Computed values

At the PBEsol level, the band of the bend of OH bonded to Si (mixed with the Si-O stretch of OH bonded to Si; one mode per cell) at the reacting site after the step H2O(g) → OH* + H* (at the two atoms of one dimer (bare Si and bare Si)) on clean Si(001)-(2×1) surface (2.4 nm² cell) (remark: not checked against measurements; the product may have lower forms) shows an I<sub>IR</sub> per cell (E ⊥ surface) of 81 km/mol.